| compound | space group | functional | lattice constant a [Å] | c-axis lattice parameter [Å] | density [g/cm³] | average nearest-neighbor distance ⟨d_NN⟩ [Å] |
|---|---|---|---|---|---|---|
| SrRhSn | P4/nmm | DFT-r2SCAN | 4.546 | 7.502 | 6.623 | 2.878 |